Calculated properties

When the aqueous cleavage of the Si-Ge bond of SiH-Ge at a corner of a ten-atom cage cut from silicon and capped with H, as on a (111) face, with Si elsewhere (a cluster model of SiGe) by HF (extra explicit waters: 3, etchant: 1 M, mechanism: associative) is calculated with LC-ωPBE-D3(BJ)/SMD//B3LYP-D4 (remark: this method missed its lab check), the ΔG(separated reactants → reactant complex) at 25 °C is 26.1 kJ mol⁻¹, the ΔG at 25 °C from the separated reactants to the first transition state (Si–F bond formation with hydrogen transfer) is 97.6 kJ mol⁻¹, the relative Gibbs energy of intermediate 1 (adduct, 25 °C, separated reactants = 0) is 90.9 kJ mol⁻¹, the ΔG(separated reactants → Int2) at 25 °C, with the bond cleaved and a new substituent on the central atom is 106.9 kJ mol⁻¹, the Gibbs free energy of TS3 (H transfer) relative to the separated reactants at 25 °C is 104.5 kJ mol⁻¹ and the free energy of the product complex with respect to the isolated reactants at 25 °C is 3.6 kJ mol⁻¹.

We ran r2SCAN-D4/SMD//B3LYP-D4 on the aqueous oxidation of the Cd-Te bond of Cd(OH)(H2O)2-TeH (a cluster model of CdTe) by Br2 (3 further explicit waters, etchant at 1 mol/L, multistep oxidation) (remark: this method missed its lab check; a structure keeps a stray imaginary mode; includes the metal's uptake of water; the metal may hold too few waters) and found that its ΔG(separated reactants → reactant complex) at 25 °C is -5.6 kJ mol⁻¹, its ΔG(INT1) relative to the separated reactants, bond intact and no new ligand but water on the metal, 25 °C is -110.5 kJ mol⁻¹, its ΔG(Int2) relative to separated reactants at 25 °C, with intact bond and no new group except water on the metal following oxidant splitting is -129.0 kJ mol⁻¹, its Gibbs energy of the third intermediate relative to the separated reactants (with the bond whole and no new group other than water on the metal after the oxidant has split, 25 °C) is -179.5 kJ/mol and its free energy of the product complex with respect to the isolated reactants at 25 °C is -198.8 kJ mol⁻¹.

We ran ωB97M-V/C-PCM//B3LYP-D4 on HF-induced Si–Si bond scission in the silicon model cluster SiH$_2$(SiH$_3$)–SiH$_3$ in the aqueous phase (1 further explicit water, etchant at 1 mol/L, associative path) (remark: this method missed its lab check) and found that its ΔG(separated reactants → reactant complex) at 25 °C is 28.5 kJ mol⁻¹, its ΔG at 25 °C from the separated reactants to the first transition state (Si–F bond formation with hydrogen transfer) is 176.1 kJ mol⁻¹, its G$_{TS2}$ − ΣG(isolated reactants) at 25 °C (cleavage of the Si–Si bond and transfer of H) is 175.4 kJ mol⁻¹ and its free energy of the product complex with respect to the isolated reactants at 25 °C is -57.5 kJ mol⁻¹.

When H$_3$O⁺-assisted cleavage of the Si–N bond by HF in water for the SiF$_3$-N(CH$_3$)$_2$ cluster model of SiCN (1 M pre-complexed etchant, +3 explicit H2O, associative route) is calculated with ωB97M-V/SMD//B3LYP-D4 (remark: this method missed its lab check), the ΔG(separated reactants → reactant complex) at 25 °C is 28.8 kJ mol⁻¹, the ΔG‡(TS1) relative to separated reactants (Si–F formation + 2 H transfers, 25 °C) is 34.3 kJ mol⁻¹, the relative Gibbs energy of intermediate 1 (adduct, 25 °C, separated reactants = 0) is -69.3 kJ mol⁻¹, the Gibbs energy at 25 °C of the second transition state, where the silicon–oxygen bond forms, referenced to infinitely separated reactants is -50.8 kJ mol⁻¹, the Gibbs energy ΔG of the 2nd intermediate (addition complex) relative to the infinitely separated reactants at 25 °C is -75.4 kJ mol⁻¹ and the relative Gibbs energy of TS3 (Si-N scission and H transfer, 25 °C, separated reactants = 0) is -4.6 kJ mol⁻¹.

We ran ωB97M-V/C-PCM//B3LYP-D4 on the cleavage of the Si–H bond in Si(SiH$_3$)$_3$-H (Si cluster model) by aqueous HF$_2$⁻ (no additional explicit waters, 1 M etchant, associative pathway) (remark: this method missed its lab check; with so few waters the separated reactants lie too high, so the etchant seems too reactive) and found that its ΔG(separated reactants → reactant complex) at 25 °C is 26.0 kJ mol⁻¹, its activation free energy from the separated reactants to the first transition state (Si–F bond formation) at 25 °C is 73.2 kJ mol⁻¹, its ΔG of the adduct intermediate with respect to the separate reactants at 25 °C is 54.1 kJ mol⁻¹, its relative Gibbs energy of TS2 (Si-H cleavage and H transfer, 25 °C, separated reactants = 0) is 76.4 kJ mol⁻¹ and its free energy of the product complex with respect to the isolated reactants at 25 °C is -49.5 kJ mol⁻¹.

We ran PBE0-D3(BJ)/SMD//B3LYP-D4 on H$_3$O⁺-assisted cleavage of the Hf–N bond in HfF$_3$-NH$_2$ (a model cluster for the oxidized hafnium nitride surface) by HF in water (3 more waters included explicitly, 1 mol dm⁻³ etchant with its components already associated, metal first takes up the new ligand) (remark: this method missed its lab check; includes the metal's uptake of water; the metal may hold too few waters) and found that its ΔG(separated reactants → reactant complex) at 25 °C is -149.9 kJ mol⁻¹, its ΔG at 25 °C from the separated reactants to the first transition state (Hf–F bond formation with hydrogen transfer) is -124.1 kJ mol⁻¹, its Gibbs free energy change from the separated reactants to the bond-intact intermediate bearing a new non-water ligand on the metal center at 25 °C is -174.9 kJ mol⁻¹, its Gibbs energy change from the separated reactants to transition state 2 (Hf–N bond scission accompanied by 2 hydrogen transfers) at 25 °C is -120.8 kJ mol⁻¹ and its free energy of the product complex with respect to the isolated reactants at 25 °C is -221.1 kJ mol⁻¹.

We ran ωB97M-V/SMD//B3LYP-D4 on F⁻ attack on a GaCl$_2$(H$_2$O)-OGa(OH)$_2$(H$_2$O) cluster representing Ga$_2$O$_3$ with Ga–O bond rupture in aqueous medium (3 additional explicit waters, etchant concentration 1 mol/L, via initial coordination of the entering group to the metal) (remark: this method missed its lab check; includes the metal's uptake of water; the metal may hold too few waters; forms with a further bridge, which can be much lower, were left out) and found that its ΔG(separated reactants → reactant complex) at 25 °C is 0.2 kJ mol⁻¹, its activation free energy from the separated reactants to the first transition state (Ga–F bond formation) at 25 °C is 15.4 kJ mol⁻¹, its Gibbs free energy change from the separated reactants to the bond-intact intermediate bearing a new non-water ligand on the metal center at 25 °C is -18.4 kJ mol⁻¹, its Gibbs energy at 25 °C of the second transition state, where the gallium–oxygen bond breaks, referenced to infinitely separated reactants is 7.0 kJ mol⁻¹ and its free energy of the product complex with respect to the isolated reactants at 25 °C is -7.4 kJ mol⁻¹.

When Si-O bond scission in Si(OSiH$_3$)(CH$_3$)$_2$-OSiH$_3$ (low-k SiCOH cluster model) by aqueous OH⁻ in the presence of N(CH$_3$)$_4$⁺ (1 M pre-complexed etchant, +3 explicit H2O, associative route) is calculated with LC-ωPBE-D3(BJ)/SMD//B3LYP-D4 (remark: this method missed its lab check), the ΔG(separated reactants → reactant complex) at 25 °C is 27.4 kJ mol⁻¹, the activation free energy from the separated reactants to the first transition state (Si–O bond formation) at 25 °C is 63.6 kJ mol⁻¹, the ΔG of the adduct intermediate with respect to the separate reactants at 25 °C is 39.7 kJ mol⁻¹, the Gibbs energy at 25 °C of the second transition state, where the silicon–oxygen bond breaks, referenced to infinitely separated reactants is 52.8 kJ mol⁻¹ and the free energy of the product complex with respect to the isolated reactants at 25 °C is -5.2 kJ mol⁻¹.

We ran PBE0-D3(BJ)/SMD//B3LYP-D4 on the aqueous cleavage of the Si-Ge bond of SiH(GeH3)(OH)-GeH3 (a cluster model of SiGe) by NH2O⁻ (3 further explicit waters, etchant at 1 mol/L, associative path) (remark: this method missed its lab check) and found that its ΔG(separated reactants → reactant complex) at 25 °C is -26.3 kJ mol⁻¹, its ΔG at 25 °C from the separated reactants to the first transition state (Si–O bond formation with hydrogen transfer) is 16.5 kJ mol⁻¹, its relative Gibbs energy of intermediate 1 (adduct, 25 °C, separated reactants = 0) is -7.9 kJ mol⁻¹, its Gibbs energy at 25 °C of the second transition state, where the silicon–germanium bond breaks, referenced to infinitely separated reactants is 0.7 kJ mol⁻¹, its ΔG(separated reactants → Int2) at 25 °C, with the bond cleaved and a new substituent on the central atom is -17.0 kJ mol⁻¹ and its Gibbs free energy of TS3 (H transfer) relative to the separated reactants at 25 °C is -9.2 kJ mol⁻¹.

We ran ωB97M-V/C-PCM//B3LYP-D4 on Si-N bond scission by aqueous HF in Si(OH)$_3$-NHSiH$_3$ (a model cluster for Si3N4) (extra explicit waters: 2, etchant: 1 M, mechanism: associative) (remark: this method missed its lab check) and found that its ΔG(separated reactants → reactant complex) at 25 °C is 24.6 kJ mol⁻¹, its activation free energy from the separated reactants to the first transition state (Si–F bond formation) at 25 °C is 59.2 kJ mol⁻¹, its ΔG of the adduct intermediate with respect to the separate reactants at 25 °C is -10.5 kJ mol⁻¹, its Gibbs energy at 25 °C of the second transition state, where the silicon–nitrogen bond breaks, referenced to infinitely separated reactants is 6.1 kJ mol⁻¹ and its free energy of the product complex with respect to the isolated reactants at 25 °C is -33.8 kJ mol⁻¹.

We ran ωB97M-V/C-PCM//B3LYP-D4 on the wet-etch step in which aqueous HF$_2$⁻ breaks the Si-N bond of the SiCN cluster model SiF$_3$-N(CH$_3$)SiH$_3$ (extra explicit waters: 3, etchant: 1 M, mechanism: associative) (remark: this method missed its lab check) and found that its ΔG(separated reactants → reactant complex) at 25 °C is 33.3 kJ mol⁻¹, its activation free energy from the separated reactants to the first transition state (Si–F bond formation) at 25 °C is 33.6 kJ mol⁻¹, its relative Gibbs energy of intermediate 1 (adduct, 25 °C, separated reactants = 0) is -10.6 kJ mol⁻¹, its relative Gibbs energy of TS2 (hydrogen transfer, 25 °C, separated reactants as zero) is 6.0 kJ mol⁻¹, its Gibbs energy ΔG of the 2nd intermediate (addition complex) relative to the infinitely separated reactants at 25 °C is -8.6 kJ mol⁻¹ and its free energy of the Si–O bond-forming transition state TS3 relative to the isolated reactants at 25 °C is -2.0 kJ mol⁻¹.

When cleavage of the Si–O bond in Si(CH$_3$)(OH)$_2$-OSiH$_3$, a molecular model of low-k organosilicate glass, by the F⁻ ion in water (1 further explicit water, etchant at 1 mol/L, associative path) is calculated with ωB97M-V/C-PCM//B3LYP-D4 (remark: this method missed its lab check; with so few waters the separated reactants lie too high, so the etchant seems too reactive), the ΔG(separated reactants → reactant complex) at 25 °C is -17.6 kJ mol⁻¹, the activation free energy from the separated reactants to the first transition state (Si–F bond formation) at 25 °C is 14.1 kJ mol⁻¹, the ΔG of the adduct intermediate with respect to the separate reactants at 25 °C is 3.0 kJ mol⁻¹, the Gibbs energy at 25 °C of the second transition state, where the silicon–oxygen bond breaks, referenced to infinitely separated reactants is 24.6 kJ mol⁻¹ and the free energy of the product complex with respect to the isolated reactants at 25 °C is -1.9 kJ mol⁻¹.

When the aqueous cleavage of the Ga-O bond of Ga(OH)F(H2O)-OGa(OH)2(H2O) (a cluster model of Ga2O3) by HF2⁻ (3 further explicit waters, etchant at 1 mol/L, a path on which the metal first binds the new group) is calculated with PBE0-D3(BJ)/SMD//B3LYP-D4 (remark: this method missed its lab check; includes the metal's uptake of water; the metal may hold too few waters; forms with a further bridge, which can be much lower, were left out), the ΔG(separated reactants → reactant complex) at 25 °C is -9.1 kJ mol⁻¹ and the activation free energy from the separated reactants to the first transition state (Ga–F bond formation) at 25 °C is 17.7 kJ mol⁻¹.

We ran r2SCAN-D4/SMD//B3LYP-D4 on cleavage of the Si–O bond of Si(CH$_3$)$_2$(OH)–OSi(OH)$_3$ in water by HO$_2$⁻ acting without breaking its own O–O bond (cluster model of a low-k organosilicate dielectric) (extra explicit waters: 3, etchant: 1 M, mechanism: associative) (remark: this method missed its lab check) and found that its ΔG(separated reactants → reactant complex) at 25 °C is -27.4 kJ mol⁻¹, its ΔG at 25 °C from the separated reactants to the first transition state (Si–O bond formation with hydrogen transfer) is 34.8 kJ mol⁻¹, its ΔG of the adduct intermediate with respect to the separate reactants at 25 °C is 21.0 kJ mol⁻¹, its Gibbs energy at 25 °C of the second transition state, where the silicon–oxygen bond breaks, referenced to infinitely separated reactants is 42.8 kJ mol⁻¹ and its free energy of the product complex with respect to the isolated reactants at 25 °C is -9.4 kJ mol⁻¹.

When the aqueous oxidation of the Al-Sb bond of AlCl2(H2O)-SbH2 (a cluster model of AlSb) by Br2 (3 further explicit waters, etchant at 1 mol/L, one-step oxidation) is calculated with ωB97M-V/C-PCM//B3LYP-D4 (remark: this method missed its lab check; includes the metal's uptake of water; the metal may hold too few waters), the ΔG(separated reactants → reactant complex) at 25 °C is -8.2 kJ mol⁻¹ and the free energy of the product complex with respect to the isolated reactants at 25 °C is -349.4 kJ mol⁻¹.

When Ge-H bond oxidation by aqueous ClO⁻ (SiGe cluster model Ge(SiH$_3$)$_3$-H) (oxidation in a single elementary step, 1 molar etchant, 3 more waters included explicitly) is calculated with PBE0-D3(BJ)/SMD//B3LYP-D4 (remark: this method missed its lab check), the ΔG(separated reactants → reactant complex) at 25 °C is 42.3 kJ mol⁻¹, the Gibbs energy of the transition state relative to the separated reactants (Ge-O forms, H-O forms, Ge-H breaks and O-Cl breaks, 25 °C) is 87.7 kJ/mol and the free energy of the product complex with respect to the isolated reactants at 25 °C is -297.9 kJ mol⁻¹.